{"compound": "SnSe:Ag ([Ag] = 10^20.3 cm⁻³, growth temperature 700 °C, anion share 1)", "method": "Our DFT code (r2SCAN)", "log10 of the hole concentration in cm⁻³": 20.50, "thermal ionisation energy of the acceptor [eV]": 0.000865, "supersaturation in energy terms [eV]": 0.0371}
{"compound": "Si, doped with 10^19.85 cm⁻³ Ga, grown at 1200 °C", "method": "VASP (PBEsol with hybrid band edges)", "log10 of the hole concentration in cm⁻³": 19.85, "thermal ionisation energy of the acceptor [eV]": 0.0431, "supersaturation in energy terms [eV]": -0.110}
{"compound": "BAs:Be ([Be] = 10^19.6 cm⁻³, growth temperature 900 °C, anion share 0.5)", "method": "Our DFT code (r2SCAN)", "log10 of the hole concentration in cm⁻³": 19.60, "thermal ionisation energy of the acceptor [eV]": 0.0464, "log₁₀ of the solute saturation concentration in cm⁻³": 19.52, "supersaturation in energy terms [eV]": 0.0370}
{"compound": "GaSb, doped with 10^20.45 cm⁻³ Cd, grown at 700 °C with anion share 0.75", "method": "VASP (PBEsol with hybrid band edges)", "log10 of the hole concentration in cm⁻³": 20.35, "thermal ionisation energy of the acceptor [eV]": 0.0118, "supersaturation in energy terms [eV]": 0.241}